{"formula": "SrAgAuSn2 intermetallic", "sg": "I-4m2, No. 119", "case": "197Au Mössbauer spectrum", "xc": "DFT-r2SCAN", "ΔEQ(Au) [mm/s]": -0.29, "electric field gradient Vzz at Au [×10²¹ V/m²]": -2.76, "asymmetry parameter of the electric field gradient at Au": 0.00}
{"formula": "10H-carborundum", "sg": "P3m1, No. 156", "case": "hole carriers", "xc": "r2SCAN with spin–orbit coupling", "thermoelectric power (TEP) at 600 K with doping of 1e+18 per cubic centimetre [uV/K]": 692, "thermoelectric power (TEP) at 600 K with doping of 1e+19 per cubic centimetre [uV/K]": 494, "thermoelectric power (TEP) at 600 K with doping of 1e+20 per cubic centimetre [uV/K]": 298, "thermoelectric power (TEP) at 600 K with doping of 1e+21 per cubic centimetre [uV/K]": 120}
{"formula": "rhombohedral lanthanum oxide fluoride", "sg": "R-3m, No. 166", "case": "substitutional vanadium impurity at the lanthanum site, under the most favorable growth conditions for the defect", "xc": "r2SCAN with HSE06 band edges", "formation energy (charge -4, Fermi level at VBM) [eV]": 22.60}
{"formula": "rock-salt lead(II) telluride", "case": "substitutional cobalt impurity at the lead site (Co_{Pb})", "xc": "DFT-HSE06", "transition level ε(0/−) measured from the VBM [eV]": 1.01, "transition level ε(0/−) measured down from the CBM [eV]": 0.14}
{"formula": "SrMg3Si2", "sg": "C2/m", "xc": "HSE06 with spin–orbit coupling", "undoped Seebeck coefficient at room temperature in the density-of-states scattering model [uV/K]": -5, "undoped Seebeck coefficient at 900 K in the density-of-states scattering model [uV/K]": 9}
{"formula": "iron gold bromide FeAuBr5", "sg": "C2/c, No. 15", "case": "197Au Mössbauer spectrum", "xc": "r2SCAN+rVV10", "ΔEQ(Au) [mm/s]": 1.33, "electric field gradient Vzz at Au [×10²¹ V/m²]": 10.9, "asymmetry parameter of the electric field gradient at Au": 0.98}
{"formula": "HfTi4Mn5 intermetallic", "sg": "P4/mmm, No. 123", "xc": "DFT-r2SCAN", "Curie point [K]": 891, "magnetic transition temperature (MFA) [K]": 1120, "TCW [K]": 1090, "magnon energy bandwidth [meV]": 580, "spin wave stiffness parameter Dsw [meV Å²]": 901, "micromagnetic exchange constant [pJ/m]": 17}
{"formula": "Ni2Pt", "sg": "C2/m", "xc": "DFT-r2SCAN", "electric field gradient Vzz at Pt [×10²¹ V/m²]": -6.07, "asymmetry parameter of the electric field gradient at Pt": 0.78}
{"formula": "Ca4Pd intermetallic", "sg": "Ibam, No. 72", "xc": "DFT-r2SCAN", "average net Bader charge per Ca atom [e]": 0.73}
{"formula": "SrAl2Sb2", "sg": "R-3m", "xc": "HSE06 with spin–orbit coupling", "Seebeck coefficient S of the undoped material at 600 K [uV/K]": -12}
{"formula": "frankdicksonite (barium difluoride)", "case": "substitutional lanthanum impurity at the barium site (La_{Ba}), under the most favorable growth conditions for the defect", "xc": "r2SCAN with HSE06 band edges", "remark": "further charges may be stable", "formation energy with the Fermi level at midgap [eV]": -2.86}
{"formula": "strontium aluminum osmium oxide SrAlOsO6", "sg": "P312, No. 149", "xc": "DFT-r2SCAN", "electric field gradient Vzz at Os [×10²¹ V/m²]": -34.8, "asymmetry parameter of the electric field gradient at Os": 0.10, "magnitude of the Os quadrupole coupling constant [MHz]": 723, "maximum osmium nuclear quadrupole resonance (NQR) frequency [MHz]": 362}